We ran harmonic transition-state theory on rev-vdW-DF2 on dissociation of adsorbed cyclo[C(CH(CH<sub>3</sub>)<sub>2</sub>)CH<sub>2</sub>CH<sub>2</sub>C(CH<sub>3</sub>)CHCH] into cyclo[C(CH(CH<sub>3</sub>)<sub>2</sub>)CHCH<sub>2</sub>C(CH<sub>3</sub>)CHCH]* and H* on Ru(10-11) (remark: this method missed its lab check on barriers) and found that its log10(k<sub>f</sub>/s⁻¹) at 200 °C is 13.0, its log10(k<sub>f</sub>/s⁻¹) at 300 °C is 13.1, its log10(k<sub>f</sub>/s⁻¹) at 400 °C is 13.1, its lg(k<sub>rev</sub>/s⁻¹) at 300 °C, site-normalised, unit coverages is 6.7 and its log10 of the reaction probability per gas-surface collision at 300 °C is 0.0.
We ran harmonic transition-state theory on r2SCAN+rVV10//rev-vdW-DF2 on the surface reaction MoCl<sub>5</sub>(ads) + B(ads) → MoCl<sub>4</sub>(ads) + BCl(ads) on Mo(110) (remark: the same calculation in rev-vdW-DF2 missed its lab check on barriers; a lower path, on which other bonds change too, may exist; only an estimate, as no saddle converged) and found that its log10 of the site-normalized forward rate constant in s⁻¹ at unit coverages, 200 °C is 4.2, its log10 of the site-normalized forward rate constant in s⁻¹ at unit coverages, 300 °C is 5.8, its log10 of the site-normalized forward rate constant in s⁻¹ at unit coverages, 400 °C is 6.9 and its lg(k<sub>rev</sub>/s⁻¹) at 300 °C, site-normalised, unit coverages is 0.9.